Compound; Symmetry; Case; Method; Remark; Result
Nb; Im-3m; freestanding 0.7-nm-thick (110)-oriented thin film, 3 atomic layers thick, top surface covered by an ordered nitrogen overlayer at 6.4 atoms nm⁻², T = 300 K, current ∥ [001]; DFT (r2SCAN); not checked against measurements; "ballistic electrical conductance per unit transverse length 10.6 G₀/nm; specific ballistic conductance G_b/A 1.17 ×10¹⁵ S/m²; bulk-normalized ballistic conductance per area 0.612; conductivity ratio σ/σ_bulk assuming equal, constant relaxation times 0.505; ballistic conductance relative to the clean film along the same crystal direction 0.689"
TiAl; P4/mmm; freestanding 2.31-nm-thick (111)-oriented thin film, hkl and uvw in the 4-atom cell basis, number of atomic layers = 10, temperature 300 K, transport direction [1-10]; DFT (r2SCAN); "not checked against measurements; a lower magnetic state may have been missed; magnetic here, unlike the bulk, perhaps spuriously; functionals differ widely on its moments"; "ballistic electrical conductance per unit transverse length 15.3 G₀/nm; specific ballistic conductance G_b/A 0.513 ×10¹⁵ S/m²; bulk-normalized ballistic conductance per area 0.610; conductivity ratio σ/σ_bulk assuming equal, constant relaxation times 0.466; majority-spin fraction of the ballistic conductance 49 %"
TaN; Fm-3m; freestanding 0.47-nm-thick (110)-oriented thin film, conduction along [1-10] at 300 K, 3 atomic planes thick; DFT (r2SCAN); "not checked against measurements; magnetic here, unlike the bulk, perhaps spuriously; functionals differ widely on its moments; another spin state competes"; "width-normalized ballistic conductance at ΔE_F = -0.2 eV 7.26 G₀/nm; width-normalized ballistic conductance at ΔE_F = -0.1 eV 7.12 G₀/nm; width-normalized ballistic conductance at ΔE_F = +0.1 eV 7.07 G₀/nm; width-normalized ballistic conductance at ΔE_F = +0.2 eV 6.90 G₀/nm"
HfN; Fm-3m; freestanding 1.8-nm-thick (100)-oriented thin film, conduction along [001] at 300 K, 8 atomic planes thick; DFT (r2SCAN); not checked against measurements; "ballistic electrical conductance per unit transverse length 20.6 G₀/nm; specific ballistic conductance G_b/A 0.886 ×10¹⁵ S/m²; bulk-normalized ballistic conductance per area 0.828; conductivity ratio σ/σ_bulk assuming equal, constant relaxation times 0.736"
CoSi; P213; freestanding 0.62-nm-thick (110)-oriented thin film, Si-terminated 12-layer film, both faces cut 0.58 Å above the next Co/Si layer, one-sided ordered F adsorption of 3.7 atoms/nm² on top, at 300 K, conduction along [001]; PBEsol on rescaled r²SCAN geometries; "not checked against measurements; functionals differ widely on its moments"; "width-normalized ballistic conductance at ΔE_F = -0.2 eV 2.01 G₀/nm; width-normalized ballistic conductance at ΔE_F = -0.1 eV 2.27 G₀/nm; width-normalized ballistic conductance at ΔE_F = +0.1 eV 3.09 G₀/nm; width-normalized ballistic conductance at ΔE_F = +0.2 eV 2.66 G₀/nm"
WSi2; I4/mmm; freestanding 1.14-nm-thick (110)-oriented thin film, 5 atomic layers thick, top surface covered by an ordered oxygen overlayer at 5.6 atoms nm⁻², T = 300 K, current ∥ [1-1-1]; RPBE on rescaled r²SCAN geometries; not checked against measurements; "ballistic electrical conductance per unit transverse length 5.65 G₀/nm; specific ballistic conductance G_b/A 0.382 ×10¹⁵ S/m²; bulk-normalized ballistic conductance per area 2.40; conductivity ratio σ/σ_bulk assuming equal, constant relaxation times 0.970; ballistic conductance relative to the clean film along the same crystal direction 0.899"
TaAs; I41md; freestanding 1.17-nm-thick (001)-oriented thin film, 8 atomic planes, different top and bottom terminations (top: Ta), ordered array of 8.4 H adatoms per nm² on the upper surface, at 300 K, current flow in the better-conducting in-plane ⟨100⟩ direction; PBEsol + non-self-consistent spin-orbit coupling on rescaled r²SCAN geometries; not checked against measurements; "width-normalized ballistic conductance at ΔE_F = -0.2 eV 7.30 G₀/nm; width-normalized ballistic conductance at ΔE_F = -0.1 eV 7.77 G₀/nm; width-normalized ballistic conductance at ΔE_F = +0.1 eV 4.96 G₀/nm; width-normalized ballistic conductance at ΔE_F = +0.2 eV 4.13 G₀/nm"
Cu2Al3; P-3m1; freestanding 0.78-nm-thick (10-10)-oriented thin film, 7 atomic layers, Al-terminated on both sides, T = 300 K, transport along [0001]; RPBE on rescaled r²SCAN geometries; not checked against measurements; "width-normalized ballistic conductance at ΔE_F = -0.2 eV 4.92 G₀/nm; width-normalized ballistic conductance at ΔE_F = -0.1 eV 5.03 G₀/nm; width-normalized ballistic conductance at ΔE_F = +0.1 eV 5.15 G₀/nm; width-normalized ballistic conductance at ΔE_F = +0.2 eV 5.04 G₀/nm"